Simulation summary

## LaRhPdSnSb in #129
r2SCAN results
average Bader volume of La: 22.9 Å³
average Bader volume of Rh: 22.6 Å³
average Bader volume of Pd: 20.6 Å³
average Bader volume of Sn: 21.1 Å³
average Bader volume of Sb: 24.1 Å³

## Ba2NpO2N2 in #139
r2SCAN results
n-type DOS effective mass: 1.7 m_e
300 K effective density of conduction-band states N_C: 5.5e+19 per cm³
energy difference from the first conduction band to the next with the same spin: 0.00 eV
m_h*: 0.47 m_e
m_dh*: 1.5 m_e
valence band effective density of states N_v at room temperature: 4.7e+19 per cm³